Simulation summary

Q: What does rev-vdW-DF2//r²SCAN+rVV10 give for tetrakis(dimethylamido)titanium adsorbed on a full inhibitor layer of butanethiol (bound by BuSH → C4H9S* + ½ H2; 5.7 per nm²), less one molecule per cell, on bare ruthenium(0001) (slab cell with a surface area of 1.57 nm²) (remark: not checked against measurements)?
A: The energy change on adsorption of the intact molecule (negative if bound) is -0.56 eV.